Simulation summary

r²SCAN gives the (10$\bar{1}$1) surface plane of C40 TiSi$_{2}$ (remark: on (10−11), N next to Si and Ti, H to Si) a r2SCAN final-state (FS) energy of NH$_{3}$ split into neighbouring adsorbates of -0.71 eV.
r²SCAN gives the (1 1 0) surface plane of half-Heusler HfCoBi (remark: on (110), next to Co and Hf) a r2SCAN final-state (FS) energy of NH$_{3}$ split into neighbouring adsorbates of -1.95 eV.